First-principles data

Calculations on a C dangling bond (backed by three Si, a C adatom over a second-layer C) with added H near the interface of nitrided SiO2 on the polar faces of 4H-SiC (0.4 Å past interface 1 into nitrided amorphous SiO₂ on the 4H-SiC(0001) Si face) with r2SCAN (remark: one site in one model; a lower structure may be missing; the same calculation in HSE06 missed its lab check) yield a binding energy of H (positive for bound) referenced to the H interstitial 4.9 Å deep in 4H-SiC, E_F at the valence-band maximum of 4H-SiC of 1.18 eV, a binding energy (bound if positive) versus interstitial H at a depth of 4.9 Å in 4H-SiC, Fermi energy at mid-gap of 4H-SiC of 3.79 eV and a binding energy (bound if positive) versus interstitial H at a depth of 4.9 Å in 4H-SiC, Fermi energy at the CBM of 4H-SiC of 3.41 eV.